Simulation summary

reaction TiI(a) → Ti(a) + I(a) on TiN(100) with a mixed N/Ti termination
functional: rev-vdW-DF2
Ti-I bond length in the transition state (breaking bond): 4.74 Å
absolute value of the transition-state imaginary frequency, frozen slab: 9 cm-1
net adsorbate charge at the transition state from Bader analysis: 0.21 e
zero-point energy correction to the forward activation energy: 0.00 eV

reaction TiI(a) → Ti(a) + I(a) on Ti5Si3(0001) with a mixed Si/Ti termination
functional: rev-vdW-DF2
remark: the saddle has no imaginary mode on a rigid slab
Ti-I bond length in the transition state (breaking bond): 2.94 Å
net adsorbate charge at the transition state from Bader analysis: 0.38 e
zero-point energy correction to the forward activation energy: -0.01 eV